Computed values

SnBaK₂I₆ (R3) was studied in r2SCAN, where its unit-cell parameter a equals 8.698 Å, its lattice constant c equals 22.52 Å, its volumetric mass density equals 3.699 g/cm3, its mean nearest-neighbor separation equals 3.285 Å and its average distance between K and its 6 nearest neighbours equals 3.558 Å.

Pt₄LaCa (C2/m) was studied in r2SCAN, where its unit-cell parameter a equals 8.772 Å, its b-axis lattice constant equals 8.039 Å, its lattice constant c equals 4.372 Å, its volumetric mass density equals 11.91 g/cm3, its mean nearest-neighbor separation equals 2.757 Å and its average distance between Ca and its 12 nearest neighbours equals 3.226 Å.

Within HSE06, Ga₄BNP₄ (Cm) is found to have a unit-cell parameter a of 11.71 Å, a b-axis lattice constant of 3.603 Å, a lattice constant c of 8.887 Å, a volumetric mass density of 4.317 g/cm3, a mean nearest-neighbor separation of 2.060 Å and a conventional unit-cell parameter β of 118.7 degrees.

W₃Ti (Fm3̄m) was studied in r2SCAN, where its unit-cell parameter a equals 6.328 Å, its volumetric mass density equals 15.71 g/cm3 and its mean nearest-neighbor separation equals 2.740 Å.

LuSb₂O₄Cl (P4/mmm) was studied in r2SCAN, where its unit-cell parameter a equals 3.743 Å, its lattice constant c equals 8.742 Å, its volumetric mass density equals 7.021 g/cm3 and its mean nearest-neighbor separation equals 2.312 Å.

Within r2SCAN, Sc₂Ca₂Si₂O (I4/mmm) is found to have a unit-cell parameter a of 4.318 Å, a lattice constant c of 15.42 Å, a volumetric mass density of 2.797 g/cm3 and a mean nearest-neighbor separation of 2.505 Å.

Within r2SCAN, Mg2Zn2S3Te (Amm2) (at 4 GPa) is found to have a unit-cell parameter a of 3.931 Å, a b-axis lattice constant of 7.973 Å, a lattice constant c of 11.24 Å, a volumetric mass density of 3.800 g/cm3 and a mean nearest-neighbor separation of 2.380 Å.

Within r2SCAN, PtCaGe (Imm2) is found to have a unit-cell parameter a of 4.336 Å, a b-axis lattice constant of 7.321 Å, a lattice constant c of 7.475 Å, a volumetric mass density of 8.615 g/cm3, a mean nearest-neighbor separation of 2.696 Å and a distance from platinum to the closest atom in its first coordination shell of 2.528 Å.

Fe₃Ru₃TiHf₂Ge₃ (Imm2) was studied in r2SCAN, where its unit-cell parameter a equals 4.264 Å, its b-axis lattice constant equals 12.80 Å, its lattice constant c equals 6.038 Å, its volumetric mass density equals 11.02 g/cm3 and its mean nearest-neighbor separation equals 2.579 Å.

Within r2SCAN, carbon (Fd3̄m) (+1.2% strain applied along the [111] axis) is found to have a unit-cell parameter a of 3.573 Å, a volumetric mass density of 3.497 g/cm3, a mean nearest-neighbor separation of 1.543 Å, a distance from carbon to the closest atom in its first coordination shell of 1.543 Å, a largest C–ligand distance in the first coordination shell of 1.560 Å and a mean transverse strain ε_trans of -0.053 %. When unstrained C (cubic, Fd-3m) is measured, a = 3.57 Å (298 K). When unstrained C (diamond, Fd-3m) is measured, the density is 3.52 g/cm³ (300 K).

rock-salt ZrC (Fm-3m) was studied in r2SCAN, where its unit-cell parameter a equals 4.713 Å, its volumetric mass density equals 6.550 g/cm3 and its mean nearest-neighbor separation equals 2.357 Å. As measured, it has a = 4.68 Å (fcc) and a density of 6.51 g/cm³.

MgPb₂SSe₂ (Imm2) was studied in r2SCAN, where its unit-cell parameter a equals 4.091 Å, its b-axis lattice constant equals 5.957 Å, its lattice constant c equals 12.61 Å, its volumetric mass density equals 6.794 g/cm3, its mean nearest-neighbor separation equals 2.834 Å and its distance from sulfur to the closest atom in its first coordination shell equals 2.651 Å.

Within r2SCAN, hexagonal close-packed aluminum (+0.8% strain applied along the [0001] axis) is found to have a unit-cell parameter a of 2.823 Å, a lattice constant c of 4.676 Å, a volumetric mass density of 2.777 g/cm3, a mean nearest-neighbor separation of 2.823 Å, a distance from aluminum to the closest atom in its first coordination shell of 2.823 Å and a largest Al–ligand distance in the first coordination shell of 2.850 Å. When unstrained Al (Fm-3m) is measured, the density is 2.7 g/cm³ (cast).

Within PBEsol, YGe₃ (Cmcm) ((010) biaxial strain, ε = +1.6%) is found to have a unit-cell parameter a of 4.054 Å, a b-axis lattice constant of 20.49 Å, a lattice constant c of 3.938 Å, a volumetric mass density of 6.229 g/cm3, a mean nearest-neighbor separation of 2.618 Å and a distance from yttrium to the closest atom in its first coordination shell of 2.951 Å.

Ni₂Pd₂GeSi (P4mm) was studied in r2SCAN, where its unit-cell parameter a equals 3.568 Å, its lattice constant c equals 6.144 Å, its volumetric mass density equals 9.151 g/cm3 and its mean nearest-neighbor separation equals 2.343 Å.

Within r2SCAN, ZnMgSeS (P1) is found to have a unit-cell parameter a of 3.848 Å, a b-axis lattice constant of 6.233 Å, a lattice constant c of 7.643 Å, a volumetric mass density of 3.747 g/cm3, a mean nearest-neighbor separation of 2.402 Å and a distance from sulfur to the closest atom in its first coordination shell of 2.316 Å.